Computed values

La3PdZn (C2/m) / HSE06 hybrid DFT / N(E) within ~0.2 eV of E_F 0.720 states/eV per atom
(001)-oriented Al1 Mn1 Si1 surface (#129), slab thickness = 11.4 Å / optB86b-vdW+SOC / N(E) within ~0.2 eV of E_F 0.655 states/eV per atom / largest local spin magnetic moment μ_spin 1.687 Bohr magnetons / maximum absolute site-resolved orbital moment m_orb 0.018 Bohr magnetons
tin sesquiselenide (#164) / rev-vdW-DF2 / N(E) within ~0.2 eV of E_F 0.391 states/eV per atom
(010)-oriented S6 Y5 surface (#12), slab thickness = 17.3 Å / r²SCAN+SOC / N(E) within ~0.2 eV of E_F 0.388 states/eV per atom
(10-11)-oriented vanadium(III) sulfide surface (#167), slab thickness = 4.6 Å / TM / N(E) within ~0.2 eV of E_F 0.489 states/eV per atom / near-E_F spin polarization -27.81 % / largest local spin magnetic moment μ_spin 1.317 Bohr magnetons
(100)-oriented Cu2 La3 Zn7 surface (#12), slab thickness = 4.4 Å / r2SCAN meta-GGA / N(E) within ~0.2 eV of E_F 0.936 states/eV per atom
(10-10)-oriented Ga2 La1 Pd2 Sc1 surface (#164), slab thickness = 3.8 Å / mBEEF (remark: doubtful) / N(E) within ~0.2 eV of E_F 1.113 states/eV per atom
Cu2 Ti1, film, in (10-10) orientation,, ~7 Å thick, outermost Cu replaced by Ag / GGA-PBEsol / N(E) within ~0.2 eV of E_F 0.990 states/eV per atom
(0001)-oriented Ca2 Pd6 Sn1 surface (#164), slab thickness = 17.9 Å / HSE06 hybrid DFT / N(E) within ~0.2 eV of E_F 0.217 states/eV per atom
(101)-oriented Ag7 Cu3 surface (#123), slab thickness = 8.4 Å / r2SCAN meta-GGA / N(E) within ~0.2 eV of E_F 0.310 states/eV per atom
ScNiAl2 (Cmcm), (001) surface, 13.3 Å film / r2SCAN meta-GGA / N(E) within ~0.2 eV of E_F 0.471 states/eV per atom
Ca2Ir2In (P4/mbm) / OFR2 / N(E) within ~0.2 eV of E_F 0.291 states/eV per atom
Fe1 Mn1 Si2 Y1 (#119) / DFT-LDA / N(E) within ~0.2 eV of E_F 0.582 states/eV per atom / near-E_F spin polarization -25.79 % / largest local spin magnetic moment μ_spin 1.881 Bohr magnetons
(100)-oriented Cu3 Pt1 surface (#139), slab thickness = 7.4 Å / r2SCAN meta-GGA / N(E) within ~0.2 eV of E_F 0.350 states/eV per atom
Cr1 Ni5 (#123) / optB86b-vdW / N(E) within ~0.2 eV of E_F 1.526 states/eV per atom / near-E_F spin polarization -45.80 % / largest local spin magnetic moment μ_spin 0.606 Bohr magnetons
Ag3 Te2 (#113) / BEEF-vdW / N(E) within ~0.2 eV of E_F 0.735 states/eV per atom
CaPdBi (Pnma), (100) surface, 3.7 Å film / GGA-PBEsol / N(E) within ~0.2 eV of E_F 0.644 states/eV per atom
(11-20)-oriented Ca1 Y3 surface (#187), slab thickness = 3.6 Å / HISS (remark: doubtful: the cells may differ in a second way, such as a distortion that only some of them made, so their differences needn't come from the stated change) / N(E) within ~0.2 eV of E_F 1.447 states/eV per atom
LaIr2Al2 (P4/nmm), (100) surface, 6.4 Å film / r2SCAN meta-GGA / N(E) within ~0.2 eV of E_F 0.571 states/eV per atom
NiCuAl3, (11-20) film, about 8 Å thick, with In for the outermost Al / vdW-DF2 (remark: doubtful) / N(E) within ~0.2 eV of E_F 0.531 states/eV per atom
(100)-oriented Ge1 S2 Si1 Y4 surface (#119), slab thickness = 8.5 Å / GGA-PBEsol / N(E) within ~0.2 eV of E_F 0.293 states/eV per atom
NbWMo4 (Cmm2), (100) surface, 4.7 Å film / r2SCAN meta-GGA / N(E) within ~0.2 eV of E_F 1.009 states/eV per atom
Au1 La1 Pt1 Si2, film, in (100) orientation,, roughly 11 angstroms thick, using the ordered phase's crystallographic axes, outermost gold atoms replaced by zinc / r2SCAN meta-GGA / N(E) within ~0.2 eV of E_F 0.420 states/eV per atom
In1 Zr3 (#194) / HSE06 hybrid DFT / N(E) within ~0.2 eV of E_F 0.641 states/eV per atom